Calculated properties

Task: estimate the BEEF-vdW result for substitutional Si on the Ga site (Si_{Ga}) in Fe₃Ga (Pm3̄n, no. 223) (substituted fraction x = 1/8).
Answer: density of states within about 0.4 eV of the Fermi level 0.680 states/eV per atom, spin polarisation near the Fermi level -15.83 %, net spin moment of the cell 51.24 μB and largest spin moment on one atom 2.230 μB

Q: What does r2SCAN meta-GGA give for the (100) facet of LaRhGa₃ (I4mm, no. 107) (8.6 Å slab)?
A: The work function is 3.94 eV.

Q: What does DFT (PBEsol) give for a neutral Br vacancy (V_{Br}) (site 1 of 3) in cesium tetrabromogallate (CsGaBr₄) (Pnma, no. 62) (24 atoms per supercell)?
A: The net spin moment of the cell is 1 μB and the largest spin moment on one atom is 0.270 μB.

Q: What does DFT (PBEsol) give for a (110) surface slab of AgCu₃ (t_film ≈ 8 Å, surface ∥ parent {100}_cubic, outermost Ag → Pt)?
A: The mean distance to the nearest neighbour is 2.496 Å, the height between the outermost atoms is 5.677 Å and the distance from a replaced site to the nearest atom of the rest of the film is 2.650 Å.

Q: What does HSE06 hybrid DFT give for the (110) facet of Ag₂CdGeSe₂Te₂ (Fmm2, no. 42) (15.3 Å slab)?
A: The theoretical band gap is 1.55 eV.

Task: estimate the HSE06 hybrid DFT result for CaV2O5 (Pmmn).
Answer: theoretical gap between filled and empty levels 3.261 eV and largest spin moment on one atom 0.783 μB

Q: What does EV93 give for the (010) facet of AuNi₃Sn₃ (Cm, no. 8) (10.0 Å slab)?
A: The density of states within about 0.2 eV of the Fermi level is 0.636 states/eV per atom.

Task: estimate the HSE12 result for Ag substituting for Ir in Ca3Ir4Si4 (I-42m) (1 in 12).
Answer: density of states within about 0.4 eV of the Fermi level 0.266 states/eV per atom